Simulation summary

| Formula | Space group | Case | Functional | Remark | Δ(1/κ) at 300 K [m K/kW] |
|---|---|---|---|---|---|
| β-Si3N4 | P63/m | B on N's site, 2c (on the threefold axis) N site, neutral, B relaxed off the site, 1e20 defects/cm³, averaged over directions | HSE06 (partly with r2SCAN force constants) + T-matrix and Boltzmann transport | the same calculation in r2SCAN missed its lab check; this method makes the pure crystal's conductivity far too high | 2.6 |